Calculated properties

compound	symmetry	method	calculated band gap [eV]	experiment
K2Ag2TiS4	No. 21	PBEsol+DMFT	1.6	-
Cu2ZnSiS4	No. 31	HSE	2.7	band gap 3.04 eV (orthorhombic, wurtzite-derived)